Q: What does WC give for Hf4TaW3Si4 in I-42m (-2.25% biaxial strain in the (001) plane) (remark: doubtful)?
A: The electronic density of states near the Fermi level (within about 0.4 eV) is 0.450 states/eV per atom.

Q: What does vdW-DF-cx give for Ba3NbSn2O9 in P-3m1?
A: The electronic density of states near the Fermi level (within about 0.4 eV) is 0.251 states/eV per atom.

Task: estimate the PBEsol result for HfMoSn2S8 in C2/m (+1.5% biaxial strain in the (010) plane).
Answer: electronic density of states near the Fermi level (within about 0.4 eV) 0.452 states/eV per atom, ΔE vs. the undeformed cell 2.465 meV/atom and direction-averaged in-plane stress σ$_{ip}$ (positive for tension) 1.187 GPa

Task: estimate the r²SCAN+SOC result for La$_{3}$Y$_{3}$Au$_{4}$Zn$_{2}$ intermetallic in I4/mmm, no. 139.
Answer: electronic density of states near the Fermi level (within about 0.4 eV) 0.701 states/eV per atom and enthalpy of mixing ΔH$_{mix}$ from the P4/mmm end members Y$_{3}$Au$_{2}$Zn and La$_{3}$Au$_{2}$Zn 25.21 meV/atom

Q: What does PBEsol give for K$_{2}$N$_{2}$F in C2/m, no. 12?
A: The electronic density of states near the Fermi level (within about 0.4 eV) is 0.377 states/eV per atom.

Task: estimate the LDA result for ordered InAs$_{0.75}$P$_{0.25}$ in Pm-3m, no. 221.
Answer: electronic density of states near the Fermi level (within about 0.4 eV) 0.488 states/eV per atom and enthalpy of mixing ΔH$_{mix}$ from the Fm-3m end members InP and InAs 8.972 meV/atom

Q: What does LDA give for NiP$_{2}$ (nickel diphosphide) in P2$_{1}$/c, no. 14?
A: The electronic density of states near the Fermi level (within about 0.4 eV) is 0.208 states/eV per atom.

Task: estimate the HSE06 result for fluorite-type PtAl2 in Fm-3m.
Answer: electronic density of states near the Fermi level (within about 0.4 eV) 0.346 states/eV per atom

Q: What does HSE06 give for TiPdSi (titanium palladium silicide) in P-6m2, no. 187?
A: The electronic density of states near the Fermi level (within about 0.4 eV) is 0.351 states/eV per atom, the Voigt–Reuss–Hill shear modulus is 75.96 GPa, the modulus of elasticity (Hill average) is 199.7 GPa, the elastic constant C$_{11}$ is 313.8 GPa, the elastic constant C$_{12}$ is 178.5 GPa and the elastic constant C$_{13}$ is 95.62 GPa.

Q: What does r2SCAN give for HgSnBi$_{2}$ intermetallic in I-42d, no. 122?
A: The electronic density of states near the Fermi level (within about 0.4 eV) is 0.189 states/eV per atom.

Task: estimate the r²SCAN+SOC result for Pd$_{5}$Sn$_{7}$ intermetallic in I4mm, no. 107 (-3% strain applied along the [100] axis).
Answer: electronic density of states near the Fermi level (within about 0.4 eV) 0.348 states/eV per atom

Task: estimate the HSE06 result for VB2 in P63/mmc.
Answer: electronic density of states near the Fermi level (within about 0.4 eV) 0.155 states/eV per atom

Q: What does revTPSS give for TiAl$_{2}$ intermetallic in P6$_{3}$/mmc, no. 194 (remark: doubtful: the average over energy may be far from the value at the Fermi level itself, and can even change the other way)?
A: The electronic density of states near the Fermi level (within about 0.4 eV) is 0.484 states/eV per atom.

Q: What does r²SCAN+SOC give for In$_{8}$SnPb intermetallic in C2/m, no. 12?
A: The electronic density of states near the Fermi level (within about 0.4 eV) is 0.445 states/eV per atom.

Task: estimate the r2SCAN result for ordered NbAs$_{0.125}$P$_{0.875}$ in Cmm2, no. 35 (under 6 GPa pressure).
Answer: electronic density of states near the Fermi level (within about 0.4 eV) 0.213 states/eV per atom

Task: estimate the AM05 result for ordered HfTa$_{1.5}$Nb$_{0.5}$C$_{3}$ in P-3m1, no. 164.
Answer: electronic density of states near the Fermi level (within about 0.4 eV) 0.291 states/eV per atom